Calculated properties

[B3LYP-D4/C-PCM with no outer waters] aqueous [Cu(C10H13N2O8)]⁻, distorted octahedral, doublet, ligand bound by 2 amine N and 4 carboxyl O, protonated at carboxyl O; ligand, in any protonation state: ethylenediaminetetraacetate: O–H distance for the bond involving the most positive hydrogen atom = 0.977 Å, vibrational zero-point energy = 656.4 kJ mol⁻¹, coordination number of the Cu center = 6
[B3LYP-D4/C-PCM with no outer waters] Ge(H₃SiO₄)₂(OH)₄²⁻ ion in water solution, octahedral, singlet, ligand bound by 2 O, protonated at O ×6; ligand, in any protonation state: silicate: O–H distance for the bond involving the most positive hydrogen atom = 0.968 Å, vibrational zero-point energy = 396.9 kJ mol⁻¹, coordination number of the Ge center = 6
[B3LYP-D4/C-PCM with no outer waters] aqueous-phase [Zn(C₄H₁₃N₃)(H₂O)₃]2+, octahedral, singlet, ligand bound by 3 amine N; ligand, in any protonation state: diethylenetriamine: O–H distance for the bond involving the most positive hydrogen atom = 0.971 Å, vibrational zero-point energy = 691.2 kJ mol⁻¹, coordination number of the Zn center = 6
[B3LYP-D4/C-PCM with no outer waters] [Fe(C₂O₄)(OH)(H₂O)₃]- (solvent: water), octahedral, quintet, ligand bound by 2 carboxyl O; ligand, in any protonation state: oxalate: O–H distance for the bond involving the most positive hydrogen atom = 0.970 Å, vibrational zero-point energy = 285.7 kJ mol⁻¹, coordination number of the Fe center = 6
[B3LYP-D4/C-PCM with no outer waters] [Ce(C₂O₄)₂(H₂O)₅] in water, capped square antiprismatic, singlet, ligand bound by 4 carboxyl O; ligand, in any protonation state: oxalate: O–H distance for the bond involving the most positive hydrogen atom = 0.971 Å, vibrational zero-point energy = 452.6 kJ mol⁻¹, coordination number of the Ce center = 9
[B3LYP-D4/C-PCM with no outer waters] [Hf(C₈H₄O₄)(OH)₂(H₂O)₃] in water, distorted pentagonal bipyramidal, singlet, ligand bound by 2 carboxyl O; ligand, in any protonation state: phthalate: O–H distance for the bond involving the most positive hydrogen atom = 0.971 Å, vibrational zero-point energy = 541.5 kJ mol⁻¹, coordination number of the Hf center = 7
[B3LYP-D4/C-PCM with no outer waters] [WO₂(C₂H₄O₂)(OH)(H₂O)]- (solvent: water), distorted octahedral, singlet, ligand bound by 2 alcohol O; ligand, in any protonation state: ethylene glycol: O–H distance for the bond involving the most positive hydrogen atom = 0.970 Å, vibrational zero-point energy = 280.0 kJ mol⁻¹, coordination number of the W center = 6
[B3LYP-D4/C-PCM with no outer waters] [Ta(C₇H₄O₃)(OH)₃(H₂O)] in water, distorted octahedral, singlet, ligand bound by 1 carboxyl O and 1 phenolic O; ligand, in any protonation state: salicylate: O–H distance for the bond involving the most positive hydrogen atom = 0.972 Å, vibrational zero-point energy = 417.6 kJ mol⁻¹, coordination number of the Ta center = 6
[B3LYP-D4/C-PCM with no outer waters] aqueous-phase [Ce(NO₃)(H₂O)₈]3+, tricapped trigonal prismatic, singlet, ligand bound by 1 O; ligand, in any protonation state: nitrate: O–H distance for the bond involving the most positive hydrogen atom = 0.972 Å, vibrational zero-point energy = 558.7 kJ mol⁻¹, coordination number of the Ce center = 9
[B3LYP-D4/C-PCM with no outer waters] aqueous [Co(C6H6NO6)(H2O)2]⁻, distorted octahedral, quartet, ligand bound by 1 amine N and 3 carboxyl O; ligand, in any protonation state: nitrilotriacetate: O–H distance for the bond involving the most positive hydrogen atom = 0.971 Å, vibrational zero-point energy = 472.3 kJ mol⁻¹, coordination number of the Co center = 6